r²SCAN gives Zn₆TaZr₂ in #191 a volume of 16 Å³/atom. r²SCAN predicts that Hf4MnCuP2 in Pm has a mean Bader basin volume (Hf) of 14.8 Å³, a mean Bader basin volume (Mn) of 17.4 Å³, a mean Bader basin volume (Cu) of 17.1 Å³ and a mean Bader basin volume (P) of 19.8 Å³. r²SCAN predicts that La2MgIr2 in C2/c (remark: metallic, and in good metals electrons carry most of the heat) has a bulk over shear modulus of 2.89, a longitudinal sound speed of 3.54 km/s, a transverse sound speed of 1.72 km/s, a mean sound speed of 1.93 km/s, a Debye temperature of 201 K and a minimum lattice thermal conductivity of 0.47 W/(m K). r2SCAN+rVV10 gives Y6IrSb2 in P-62m a states at the Fermi level of 0.43 per eV per atom. r2SCAN+rVV10 shifted to the HSE06 gap gives SnBa₃P₄ in #62 a computed onset above band gap of 0.21 eV, an onset of direct absorption at 10 per μm of 1.36 eV, a direct absorption at 589 nm of 22 per μm and an efficiency of an ideal solar cell 0.5 μm thick by direct absorption of 26.3 %. r2SCAN+rVV10 gives Mg₂AsI in #166 an electron effective mass of 0.28 m_e. r²SCAN predicts that AlInAu in #129 (remark: metallic, and in good metals electrons carry most of the heat) has a bulk over shear modulus of 2.77, a longitudinal sound speed of 3.93 km/s, a transverse sound speed of 1.94 km/s, a mean sound speed of 2.18 km/s, a Debye temperature of 236 K and a minimum lattice thermal conductivity of 0.58 W/(m K). r²SCAN gives AlNi₂La in #194 a shear modulus of 34.8 GPa, a Young's modulus of 92.1 GPa, a Poisson ratio of 0.32, a density of 6.36 g/cm³, a hydrostatic bulk modulus of 85.7 GPa and a universal anisotropy index of 0.70.